Calculated properties

intermetallic Cr$_{2}$Al$_{3}$ (P4$_{1}$32) / DFT-HSE06 / theoretical band gap: 0.00 eV
lithium niobium oxide (Li$_{5}$Nb$_{6}$O$_{18}$) (P1) / DFT-HSE06 / theoretical band gap: 2.31 eV
Li2CeNdSe4 (P2/m) / DFT-HSE06 (remark: 4f levels left out) / theoretical band gap: 2.23 eV
C$_{22}$H$_{32}$CoN$_{2}$O$_{10}$ (P1) / r2SCAN+rVV10 / theoretical band gap: 1.99 eV
LiAgCeCl6 (P-31c) / DFT-HSE06 / theoretical band gap: 2.20 eV
lithium neptunium arsenide (Li$_{3}$NpAs$_{2}$) (P$\bar{3}$m1) / DFT-HSE06 / theoretical band gap: 0.00 eV
europium cadmium arsenide (Eu$_{2}$CdAs$_{2}$) (Cmc2$_{1}$) / DFT-HSE06 / theoretical band gap: 0.49 eV
CrCmO$_{4}$Cl (C2/m) / DFT-HSE06 / theoretical band gap: 2.63 eV
intermetallic Y$_{6}$Sc$_{2}$Mg (P4$_{2}$/mnm) / DFT-r2SCAN / theoretical band gap: 0.00 eV
C$_{11}$H$_{9}$F$_{2}$N$_{5}$OS (P$\bar{1}$) / DFT-HSE06 / theoretical band gap: 2.57 eV
Cs$_{2}$Se$_{2}$TeTl$_{2}$ (C2/m) / DFT-HSE06 / theoretical band gap: 0.69 eV
cesium bismuth mercury bromide (CsBiHgBr$_{6}$) (P312) / r2SCAN+rVV10 / theoretical band gap: 2.87 eV